Simulation summary

orthorhombic Ni4Pt3Co (Imm2)
functional: DFT (r2SCAN)
density of states within about 0.2 eV of the Fermi level: 0.892 states/eV per atom
spin polarisation near the Fermi level: -72.10 %
largest spin moment on one atom: 2.196 μB

AgAu (Pmma)
functional: rSCAN
density of states within about 0.2 eV of the Fermi level: 0.273 states/eV per atom
mean Fermi velocity: 11.73 10⁵ m/s

L12 Rh3Ti, (110) plane strained biaxially by +2.4%
functional: DFT (r2SCAN)
remark: doubtful: the k-mesh, or the interpolation on it, may be too coarse
density of states within about 0.2 eV of the Fermi level: 0.926 states/eV per atom

orthorhombic NiPt6Co2 (Fmmm)
functional: N12
density of states within about 0.2 eV of the Fermi level: 1.054 states/eV per atom
spin polarisation near the Fermi level: -53.22 %
largest spin moment on one atom: 1.892 μB

monoclinic FeMnSe2F2 (Pm)
functional: r²SCAN+rVV10
density of states within about 0.2 eV of the Fermi level: 0.438 states/eV per atom
spin polarisation near the Fermi level: -9.36 %
largest spin moment on one atom: 4.110 μB

BaAu2AlSn (P4/nmm)
functional: rSCAN
density of states within about 0.2 eV of the Fermi level: 0.510 states/eV per atom

cubic Cu3BeTe4 (P-43m)
functional: HSE03+SOC
density of states within about 0.2 eV of the Fermi level: 0.440 states/eV per atom
shear modulus (Hill average): 13.01 GPa
Young's modulus (Hill average): 36.22 GPa
elastic constant C11: 68.06 GPa
elastic constant C12: 49.64 GPa
elastic constant C44: 16.40 GPa

rhombohedral Pb4Pd3 (R-3m)
functional: WC
density of states within about 0.2 eV of the Fermi level: 0.436 states/eV per atom